Computed values

hybrid DFT (HSE06) gives MgYAuGa (F-43m) a DOS near EF (about ±0.2 eV) of 0.258 states/eV per atom and a Fermi-surface average of vF of 10.59 10⁵ m/s. DFT (PBEsol) predicts that Y2NiIn (P4/mmm) has a DOS near EF (about ±0.2 eV) of 0.675 states/eV per atom, a Voigt–Reuss–Hill shear modulus of 34.35 GPa, a VRH Young's modulus of 89.35 GPa, a single-crystal elastic constant C11 of 126.3 GPa, a single-crystal elastic constant C12 of 40.11 GPa and a single-crystal elastic constant C13 of 58.64 GPa. r²SCAN+SOC gives CrIr5 (Cmmm) a DOS near EF (about ±0.2 eV) of 0.745 states/eV per atom, a maximum site-projected spin moment of 2.406 Bohr magnetons and a maximum absolute local orbital moment of 0.077 Bohr magnetons. HSEsol+SOC predicts that tetragonal ordered MgHf0.5Zr0.5Rh2 (P4/mmm, No. 123) has a DOS near EF (about ±0.2 eV) of 0.162 states/eV per atom. hybrid DFT (HSE06) gives tetragonal ZrIr2Zn (P4/mmm, No. 123) a DOS near EF (about ±0.2 eV) of 0.155 states/eV per atom, a Fermi-surface average of vF of 5.698 10⁵ m/s, a Voigt–Reuss–Hill shear modulus of 85.69 GPa, a VRH Young's modulus of 227.7 GPa, a single-crystal elastic constant C11 of 297.1 GPa and a single-crystal elastic constant C12 of 159.1 GPa. TM predicts that NiAs-type SnCu (P63/mmc, No. 194) (+1.2% (10-10) biaxial strain) has a DOS near EF (about ±0.2 eV) of 0.328 states/eV per atom, a Fermi-surface average of vF of 11.33 10⁵ m/s, a total energy per atom referenced to zero strain of -0.111 meV atom⁻¹ and a mean in-plane stress σ∥ (positive = tensile) of 1.675 GPa. SCAN predicts that orthorhombic ScAl2Si (Cmcm, No. 63) has a DOS near EF (about ±0.2 eV) of 0.464 states/eV per atom. DFT-LDA gives orthorhombic Ru7Rh (Cmm2, No. 35) a DOS near EF (about ±0.2 eV) of 0.831 states/eV per atom. DFT (PBEsol) predicts that HfTiMnNi (P4mm) has a DOS near EF (about ±0.2 eV) of 0.752 states/eV per atom and a Fermi-surface average of vF of 3.254 10⁵ m/s. BEEF-vdW gives Ti2Ni2Cu2InAl (P-4m2) (on the lattice of Ti2Pt2Cu2InAl) a DOS near EF (about ±0.2 eV) of 0.614 states/eV per atom. rev-vdW-DF2 predicts that monoclinic La2Ag2O5 (C2/m, No. 12) has a DOS near EF (about ±0.2 eV) of 0.282 states/eV per atom. optB88-vdW gives HfZrS3Te (P3m1) (+1.5% biaxial strain in the (0001) plane) a DOS near EF (about ±0.2 eV) of 0.210 states/eV per atom, a total energy per atom referenced to zero strain of 4.410 meV atom⁻¹ and a mean in-plane stress σ∥ (positive = tensile) of 1.940 GPa. BLYP predicts that ZrTaVSi6 (P2) has a DOS near EF (about ±0.2 eV) of 0.297 states/eV per atom. rev-vdW-DF2 predicts that TiNbAlC (P63mc) has a DOS near EF (about ±0.2 eV) of 0.341 states/eV per atom. r²SCAN-L predicts that hexagonal TiTa3N4 (P-6m2, No. 187) (same cell size and shape as TiMo3N4) has a DOS near EF (about ±0.2 eV) of 0.426 states/eV per atom. LAK predicts that Lu2RuAgC (P4/mmm) (on the lattice of La2RuAgC) has a DOS near EF (about ±0.2 eV) of 0.517 states/eV per atom. MVS predicts that D022 Pd3In has a DOS near EF (about ±0.2 eV) of 0.353 states/eV per atom and a Fermi-surface average of vF of 7.459 10⁵ m/s. rVV10 gives trigonal ordered ZrS0.5Se0.5Te (P3m1, No. 156) ([11-20] axis strained uniaxially by -0.8%) a DOS near EF (about ±0.2 eV) of 0.504 states/eV per atom, a total energy per atom referenced to zero strain of 0.328 meV atom⁻¹ and a uniaxial tensile stress (negative in compression) of -0.317 GPa. DFT (PBEsol) predicts that tetragonal TaMoW3 (I4mm, No. 107) has a DOS near EF (about ±0.2 eV) of 0.338 states/eV per atom, a Voigt–Reuss–Hill shear modulus of 138.1 GPa, a VRH Young's modulus of 357.6 GPa, a single-crystal elastic constant C11 of 504.7 GPa, a single-crystal elastic constant C12 of 185.0 GPa and a single-crystal elastic constant C13 of 186.1 GPa. DFT-LDA predicts that rhombohedral ordered PbHgS1.5Se0.5 (R-3m, No. 166) has a DOS near EF (about ±0.2 eV) of 0.118 states/eV per atom. r²SCAN-L predicts that hexagonal VAuAl (P63/mmc, No. 194) (remark: not the ground state) has a DOS near EF (about ±0.2 eV) of 0.581 states/eV per atom, a spin polarisation near the Fermi level of 39.56 % and a maximum site-projected spin moment of 2.188 Bohr magnetons. DFT-LDA gives tetragonal Fe3Co4Ge (P4/mmm, No. 123) (under 8 GPa) a DOS near EF (about ±0.2 eV) of 1.010 states/eV per atom, a spin polarisation near the Fermi level of -59.47 % and a maximum site-projected spin moment of 2.666 Bohr magnetons. DFT-LDA predicts that trigonal CoCuIn3 (P3m1, No. 156) has a DOS near EF (about ±0.2 eV) of 0.385 states/eV per atom. PBEsol+D3(BJ) predicts that tetragonal LaCuAl2Ga (I4mm, No. 107) (+3% (001) biaxial strain) has a DOS near EF (about ±0.2 eV) of 0.299 states/eV per atom, a total energy per atom referenced to zero strain of 13.87 meV atom⁻¹ and a mean in-plane stress σ∥ (positive = tensile) of 3.965 GPa. WC gives HfZrGa2 (Amm2) a DOS near EF (about ±0.2 eV) of 0.568 states/eV per atom and a Fermi-surface average of vF of 4.339 10⁵ m/s. HSEsol predicts that tetragonal Mg2Zr2Au2AgZn (P-4m2, No. 115) has a DOS near EF (about ±0.2 eV) of 0.224 states/eV per atom. DFT-LDA gives tetragonal BaRhGa (P4/nmm, No. 129) (same cell size and shape as SrRhGa) a DOS near EF (about ±0.2 eV) of 0.477 states/eV per atom. DFT-LDA predicts that trigonal ordered In0.5Ga0.5P0.5Sb0.5 (P3m1, No. 156) has a DOS near EF (about ±0.2 eV) of 0.146 states/eV per atom. OFR2 gives SrCa3Zn2 (P4mm) a DOS near EF (about ±0.2 eV) of 0.806 states/eV per atom. r²SCAN+rVV10 predicts that tetragonal HfIr2Si2 (I4/mmm, No. 139) (same cell size and shape as HfNi2Si2) has a DOS near EF (about ±0.2 eV) of 0.255 states/eV per atom. DFT (r2SCAN) predicts that tetragonal ordered Hf0.5Ti0.5Au (P4mm, No. 99) has a DOS near EF (about ±0.2 eV) of 0.489 states/eV per atom, a Fermi-surface average of vF of 4.609 10⁵ m/s, a polarization-averaged intraband plasma energy of 4.114 eV, an ab-plane unscreened plasma frequency of 4.438 eV, a bare c-axis plasma frequency ωp,c of 3.373 eV and a directionally averaged resistivity–mean free path product of 14.68 10⁻¹⁶ Ω m². HSE12s predicts that tetragonal TiNb2N (P4/nmm, No. 129) has a DOS near EF (about ±0.2 eV) of 0.508 states/eV per atom.